non-crystalline SiO2 layer over a non-crystalline InGaZnO4 underlayer, O atom (bonded to 2 Ga at 1.81 to 1.82 Å with an angle of 112°; 1.8 Å from the defect's centre; 3.9 Å into the amorphous InGaZnO4 from the interface) at a Ga vacancy with added H (charge +1; spin moment 1 μB; 2.8 Å into the amorphous InGaZnO4 from the interface) in a stack | PBEsol ΔSCF on HSE06 geometries (remark: atoms' shifts narrowly missed their lab check; one small model of the interface; the mean of any spin-split line; includes a wider rearrangement of the stack) | EB(O 1s, with defect) − EB(O 1s, same atom without defect): -1.11 eV
a-In–Ga–Zn–O with cation ratio In:Ga:Zn = 5:1:3, O atom (neighbours Ga at 1.82 Å (which has 4 O), In at 2.18 Å (6 O), In at 2.21 Å (6 O); 2.76 Å from the defect) at an O vacancy (charge 0; the missing O was bonded to 2 In and 1 Zn; nearest metals In at 1.4 Å, In at 2.1 Å, Zn at 2.2 Å, In at 3.2 Å and Zn at 3.3 Å) | HSE06 ΔSCF on r²SCAN geometries (remark: not checked against measurements; a learned potential made the glass) | XPS chemical shift ΔEb of the O 1s level relative to its mean in the defect-free film: 0.21 eV
hydroxylated (-111) surface of monoclinic HfO2 with 2.3 terminal and 2.3 bridging OH groups per nm², O atom (in C9H21HfO3; bonded to C and Hf, and to Hf of the surface; one of 2 alike) of the adsorbed product of the step O-H* + Hf(OiPr)4 → O-Hf(OiPr)3* + iPrOH, adsorbate coverage of 0.76 per nm² | PBEsol ΔSCF on r²SCAN+rVV10 geometries (remark: not checked against measurements; the product may have lower forms) | core-level O 1s binding-energy shift (relative to O bonded to C and Hf in gaseous Hf(OiPr)4): 0.18 eV
non-crystalline Al2O3 layer over a non-crystalline InGaZn4O7 underlayer, O atom (bonded to 1 H at 0.97 Å and 3 Al at 1.91 to 1.98 Å; bonded to the added H; 1.8 Å into the amorphous Al2O3 from the interface) at interstitial H (charge +1; 1.1 Å into the amorphous Al2O3 from the interface) in a stack | PBEsol ΔSCF on HSE06 geometries (remark: atoms' shifts narrowly missed their lab check; one small model of the interface; includes this model's interface dipole) | ΔBE(O 1s) vs. the interior mean of defect-free amorphous InGaZn4O7: 2.46 eV | O 1s binding energy shift due to initial-state effects, relative to the line averaged over the interior of the amorphous InGaZn4O7 before the defect is introduced: 0.74 eV | ΔBE(O 1s), final-state component, w.r.t. avg. BE inside defect-free a-InGaZn4O7: 1.72 eV
InGaZnO4 (amorphous, quench rate = 270 K/ps), hydroxyl's O at an O vacancy holding two H (charge +2) | HSE06 ΔSCF on r²SCAN geometries (remark: a learned potential made the glass; without the cell's charged background, about 0.2 eV higher per unit of positive charge; some sites include a lasting rearrangement of the glass) | O 1s core-level shift (CLS) averaged over 8 sites and referenced to the mean O binding energy in the defect-free film: 1.55 eV | O 1s BE shift vs. the defect-free film's O mean (lowest of 8 sites): 0.80 eV | O 1s BE shift vs. the defect-free film's O mean (highest of 8 sites): 2.07 eV
TiO2(001) (anatase, hydroxylated, terminal OH at 4.7 nm⁻²), O atom (in C9H21O6Ti; bonded to 2 O) of the adsorbed product of the step O-Ti(OiPr)3* + O3 → O-Ti(OiPr)2(OCMe2-OOOH)* (earlier: Ti(OiPr)4 binds at O-H and loses OiPr as iPrOH), adsorbate coverage of 0.78 per nm² | r²SCAN ΔSCF on r²SCAN+rVV10 geometries (remark: not checked against measurements; the real surface's full reconstruction is left out; the product may have lower forms; less sure, as electrons probably drifted into a level that the hole pulls down) | core-level O 1s binding-energy shift (relative to O bonded to 2 O in gaseous O3): -7.51 eV | final-state (screening) part of the O 1s shift (relative to O bonded to 2 O in gaseous O3): -2.78 eV
a-In–Ga–Zn–O with cation ratio In:Ga:Zn = 3:1:1, O atom (of a hydroxyl; neighbours Ga at 2.04 Å (which has 5 O), In at 2.28 Å (5 O), In at 2.34 Å (6 O); H at 0.979 Å; 0.98 Å from the defect) at interstitial H (charge +1; as a hydroxyl; nearest metals Ga at 2.5 Å, Zn at 2.6 Å, In at 2.7 Å, In at 2.9 Å and In at 3.1 Å) | HSE06 ΔSCF on r²SCAN geometries (remark: a learned potential made the glass; without the cell's charged background, about 0.2 eV higher per unit of positive charge) | XPS chemical shift ΔEb of the O 1s level relative to its mean in the defect-free film: 2.05 eV
β-silicon nitride [P63/m, no. 176], C_Si-O_i, charge -2, atom: O with 1 C at 1.23 Å, part of the defect | r²SCAN ΔSCF (remark: such values missed their lab check) | O 1s core-level binding energy shift relative to substitutional O on the N site in charge state +1: -4.10 eV | initial-state O 1s binding-energy shift with respect to the O_N defect with charge +1: -4.03 eV | final-state contribution to the O 1s core-level shift relative to O on the N site in charge state +1: -0.07 eV
HfO2/SiO2/Si(110), O atom (bonded to 2 Hf at 1.92 to 1.96 Å with an angle of 112°; 1.6 Å into the amorphous HfO2 from the SiO2/HfO2 interface nearest the channel's lower face) in a stack | HSE06 ΔSCF (remark: atoms' shifts narrowly missed their lab check; one small model of the interface; includes this model's interface dipole) | O 1s core-level shift relative to the mean binding energy inside the amorphous SiO2 on the channel's top face: -2.17 eV
a-In–Ga–Zn–O with cation ratio In:Ga:Zn = 1:3:6, random atom, defectless | r²SCAN ΔSCF (remark: not checked against measurements; a learned potential made the glass) | average O 1s binding energy of the 3 sites bonded to 1 In and 3 Zn minus the average for O in the defect-free film: -0.53 eV | Zn 2p core-level shift (CLS) averaged over 8 sites and referenced to the mean Zn binding energy in the defect-free film: 0.06 eV | Zn 2p BE shift vs. the defect-free film's Zn mean (lowest of 8 sites): -0.37 eV | Zn 2p BE shift vs. the defect-free film's Zn mean (highest of 8 sites): 0.60 eV | intersite spread in the chemical shift of the Zn 2p photoelectron binding energy (1σ, 8 sites): 0.34 eV
amorphous Ga2O3, O atom (neighbours Ga at 1.89 Å (which has 5 O), Ga at 1.90 Å (4 O), Ga at 1.93 Å (4 O); 3.84 Å from the defect) at an O vacancy (charge +2; the missing O was bonded to 3 Ga; nearest metals Ga at 1.7 Å, Ga at 2.0 Å, Ga at 2.0 Å, Ga at 3.0 Å and Ga at 3.5 Å) | r²SCAN ΔSCF (remark: not checked against measurements; a learned potential made the glass; includes a lasting rearrangement of the glass; without the cell's charged background, about 0.2 eV higher per unit of positive charge) | XPS chemical shift ΔEb of the O 1s level relative to its mean in the defect-free film: 0.57 eV
α-cristobalite SiO2(101) with 4.9 single silanols per nm², O atom (in Cl3GaHHfO2; bonded to H and Ga; accepting an H bond from O) of the adsorbed product of the step Ga-O-H* + HfCl4 → Ga-O-HfCl3* + HCl (earlier: GaMe3 binds at O-H and loses Me as CH4, then H2O replaces the grafted group's Me with OH, releasing CH4 (twice)), coverage 0.61 per nm² | PBEsol ΔSCF on r²SCAN+rVV10 geometries (remark: not checked against measurements; the product may have lower forms) | O 1s chemical shift referenced to the oxygen atom bonded to 2 H in the free H2O molecule: -1.98 eV